Simulation summary

GGA-PBEsol predicts that L12 Ni<sub>3</sub>Pt (space group Pm-3m) has a phonon-limited resistivity at 300 K along the best direction of 3.70 μΩ cm, a mean spin polarisation of a current that phonons alone scatter of 67 %, a size of the mean spin polarisation of a current that phonons alone scatter of 67 % and a largest spin polarisation along any direction of a current that phonons alone scatter of 67 %. GGA-PBEsol predicts that KBi2 (space group Fd-3m) has a phonon-limited resistivity at 300 K along the best direction of 26.85 μΩ cm, a ratio of the highest to the lowest resistivity by direction of 1.00, a phonon-limited resistivity at 77 K by Ziman's formula of 6.38 μΩ cm, a rise of the phonon-limited resistivity with temperature at 300 K of 0.34 % per K, a Drude lifetime of the electrons at 300 K of 4.4 fs and a plasma energy in PBEsol of 6.40 eV.